Simulation summary

formula  symmetry  case  method  computed E_gap [eV]  lab value
FeCo5Al4 (110) surface  P4/mmm, no. 123  4.0-Å-thick slab  hybrid DFT (HSE06)  0.00  -
Cu3NiTe2Se2  Cmm2, no. 35  -  DFT-LDA  0.00  -
ScNiSn (110) surface  F-43m, no. 216  8.6-Å-thick slab  mBEEF  0.00  -
ordered In0.5Ga0.5As (010) surface  Pmc21, no. 26  7.2-Å-thick slab  r²SCAN+D3(BJ)  1.27  bulk In0.5Ga0.5As (alloy, F-43m): band gap 0.81 eV